Simulation summary

| compound | space group | functional | remark | result |
|---|---|---|---|---|
| cubic Fe3Ir | Fm-3m | r2SCAN | metallic, and in good metals electrons carry most of the heat | bulk modulus divided by modulus of rigidity 2.36; longitudinal speed of sound 5.44 km/s; transverse sound velocity 2.83 km/s; mean sound speed 3.17 km/s; Debye temperature 404 K; minimum lattice thermal conductivity κ_min 1.1 W m-1 K-1 |
| Mg(BF4)F | C2/c | r2SCAN | - | mh at 3° to the (100) plane normal 24 m0; hole effective mass at 3° from the c axis 40 m0 |
| trigonal FeO6OsSr | P312 | r²SCAN+U | - | position of the reflectivity dip 660 nm; reflectivity at the dip wavelength 19 % |
| triclinic Au4GeSn | P-1 | HSE06 | - | calculated energy band gap 0.00 eV |
| Ca4BiNSe | Cmcm | r²SCAN+rVV10 | - | linear pressure coefficient of Eg -44.4 meV/GPa; calculated bandgap volume deformation potential αV 2.31 eV; calculated logarithmic volume derivative of the minimum direct bandgap 1.92 eV; K 52.2 GPa |
| Nb3CrGa2C2 | P3m1 | r2SCAN | - | average partial charge on niobium by Bader partitioning 1.25 e; average partial charge on chromium by Bader partitioning 1.06 e; average partial charge on gallium by Bader partitioning -0.62 e; average partial charge on carbon by Bader partitioning -1.78 e |
| BaPdGa | P213 | r2SCAN | - | plasma frequency ωp 3.09 eV; vF,rms 4.01 ×10⁵ m/s; product of resistivity and mean free path 22.7 ×10⁻¹⁶ Ω m² |
| rhombohedral Fe2Mn3 | R-3m | r2SCAN | metallic, and in good metals electrons carry most of the heat | bulk modulus divided by modulus of rigidity 1.82; longitudinal speed of sound 5.05 km/s; transverse sound velocity 2.84 km/s; mean sound speed 3.17 km/s; Debye temperature 396 K; minimum lattice thermal conductivity κ_min 1.1 W m-1 K-1 |
| tetragonal Cl8KNaTl2 | I-4 | r²SCAN+rVV10 | - | EFG Vzz (K) 0.051 ×10²¹ V/m²; potassium electric field gradient (EFG) asymmetry parameter 0.00; K quadrupolar coupling constant CQ (absolute value) 0.075 MHz; frequency of the uppermost K NQR line 0.038 MHz; EFG Vzz (Na) 0.167 ×10²¹ V/m²; sodium electric field gradient (EFG) asymmetry parameter 0.00 |
| La2RuAl | Cm | r2SCAN | - | Al quadrupolar coupling constant CQ (absolute value) 12.0 MHz; frequency of the uppermost Al NQR line 3.26 MHz |
| rhombohedral Cs3I8PbTl3 | R-3m | r²SCAN+rVV10 | - | lead 6s band centre (filled states only, valence band top at zero) -6.68 eV; number of electrons in occupied 6p states per Pb atom 1.6; number of electrons in occupied 5p states per I atom 5.5; iodine 5p band centre (filled states only, valence band top at zero) -1.08 eV |
| C18H12ClN2O2Rh | P-1 | r2SCAN | - | r2SCAN gap without SOC 2.12 eV |
| orthorhombic F5FeGa | Immm | r²SCAN+U | - | mean atomic spin moment of iron including its induced spin density 4 μ_B |
| orthorhombic BrPuSe | Pmmn | r²SCAN+rVV10 | - | hole effective mass along the b axis 14 m0; hole mass along the a-axis 28 m0 |
| tetragonal AgAu9Cu2 | P4/mmm | r2SCAN | - | plasma frequency ωp 7.42 eV; vF,rms 11.2 ×10⁵ m/s; product of resistivity and mean free path 10.6 ×10⁻¹⁶ Ω m²; smallest intraband plasma frequency 7.41 eV; maximum plasma energy ħω_p 7.45 eV; ρ × λ (best axis) 10.4 ×10⁻¹⁶ Ω m² |
| trigonal CoF6MgPb | P-31c | r²SCAN+U | - | first-neighbor distance r(Mg–F) 1.99 Å; first-neighbor distance r(Co–F) 2.04 Å; first-neighbor distance r(Pb–F) 2.47 Å |
| orthorhombic FKNiO4S | Pna2_1 | r²SCAN+U | - | energy above the convex hull 0.0 meV atom⁻¹; ρ 3.20 g/cm3 |
| triclinic Fe7H4O24P6 | P-1 | r²SCAN+U | - | number of electrons in occupied 3d states per Fe atom 6.2; iron 3d band centre (filled states only, valence band top at zero) -3.53 eV; number of electrons in occupied 1s states per H atom 0.4; hydrogen 1s band centre (filled states only, valence band top at zero) -9.80 eV; number of electrons in occupied 3p states per P atom 1.1; phosphorus 3p band centre (filled states only, valence band top at zero) -7.25 eV |
| cubic AuCuInMg | F-43m | r2SCAN | - | number of electrons in occupied 5p states per In atom 3.1; occupied In 5p band center relative to the Fermi level -3.64 eV |
| hexagonal Cd3FeY10 | P6_3/mmc | r2SCAN | - | logarithmic derivative of the magnetic moment with respect to volume 1.45; K 50.0 GPa |
| monoclinic KPoRbSe4 | Cm | r²SCAN+rVV10 shifted to the HSE06 gap | - | refractive index at 589 nm for light polarized at 7° to a 3.22; refractive index along the b axis at 589 nm 3.28; 589 nm index of refraction with vibration direction nearly normal to (001) 3.51 |
| monoclinic BeCsH4Li | P2_1/m | r2SCAN | - | energy above the convex hull 3 meV atom⁻¹; atomization energy per atom 2.57 eV per atom; ρ 2.36 g/cm3 |
| monoclinic Br6PuY | C2 | HSE06 | - | calculated lowest direct bandgap 3.52 eV |
| hexagonal NdNiP | P6_3/mmc | r2SCAN | - | EFG Vzz (Ni) 6.18 ×10²¹ V/m²; nickel electric field gradient (EFG) asymmetry parameter 0.00; Ni quadrupolar coupling constant CQ (absolute value) 24.2 MHz; frequency of the uppermost Ni NQR line 12.1 MHz; EFG Vzz (P) -0.94 ×10²¹ V/m²; phosphorus electric field gradient (EFG) asymmetry parameter 0.00 |